Simulation summary

* BaSrMgPd (11-20) in R3m, No. 160, d_slab = 6.9 Å: HSE06 (remark: doubtful: it includes the strain energy of another functional's geometry) surface energy per unit area 0.49 J m⁻²
* BaSr5Sn2Te8 in Amm2, No. 38: PET-OMAD-S (machine-learned potential) G_VRH 18.83 GPa, polycrystalline Young's modulus (Hill) 47.45 GPa, ω_max(Γ) of the simulation cell 144.8 cm⁻¹, energy of mixing ΔE_mix (reference states: Ba3SnTe4 and Sr3SnTe4, both in space group Pmm2) 6.717 meV per atom, Poisson's ratio (Hill) 0.260, aggregate compressional wave velocity VP 3.310 km/s
* In6AlPAs6 in Imm2, No. 44, Si atom occupying an As lattice site (site 3 of 3), 1/12 substitution: r²SCAN length of lattice vector a 4.251 Å, b lattice parameter 29.92 Å, unit-cell parameter c 5.971 Å, ⟨d⟩ from the doped site to its 4 NNs 2.565 Å, lattice volume change on a per-atom basis -0.208 %
* RuB in P63/mmc, No. 194: SevenNet-l3i5 (machine-learned potential) ΔEf -0.21 eV per atom